Simulation summary

crystal & symmetry & functional & elastic constant C44 [GPa] & Poisson's ratio (Hill average) \\
\hline
Fe5Pt2PdNi2 & P4mm & PET-OMat-S (machine-learned potential) & 130.0 & 0.251 \\